crystal  space group  case  theory  net magnetic moment μ [μ_B/atom]
scandium hafnium vanadium oxide (Sc2HfVO)  P4/mmm  on the lattice of Sc2HfNbO  r2SCAN+SOC  0.36